Calculated properties

Within HSE06, a substitutional P at the C dangling-bond site (three Si neighbours) near the interface between Al2O3 and 4H-SiC(0001) (1.1 Å deep in 4H-SiC, interface 2, C-face (000-1) 4H-SiC/Al2O3) (remark: one site in one model; shallow levels aren't counted) is found to have a charge state of lowest formation energy for E_F from E_v to E_c of 4H-SiC of 0.00 e.